Simulation summary

We ran DFT-r2SCAN on Ir5GaAl4 in No. 123 (remark: metallic, and in good metals electrons carry most of the heat) and found that its electronic thermal conductivity κe at room temperature estimated using the Wiedemann-Franz law is 150 W/(m K), its bulk/shear modulus ratio is 2.27, its longitudinal wave velocity is 5.34 km s⁻¹, its transverse acoustic velocity is 2.82 km s⁻¹, its average acoustic velocity is 3.15 km s⁻¹, its characteristic Debye temperature Θ is 394 K and its minimum phonon thermal conductivity is 1.1 W/(m K). When BaCu2Si in No. 59 is calculated with DFT-r2SCAN (remark: metallic, and in good metals electrons carry most of the heat), the electronic thermal conductivity κe at room temperature estimated using the Wiedemann-Franz law is 25 W/(m K), the bulk/shear modulus ratio is 2.40, the longitudinal wave velocity is 4.09 km s⁻¹, the transverse acoustic velocity is 2.12 km s⁻¹, the average acoustic velocity is 2.37 km s⁻¹, the characteristic Debye temperature Θ is 255 K and the minimum phonon thermal conductivity is 0.61 W/(m K).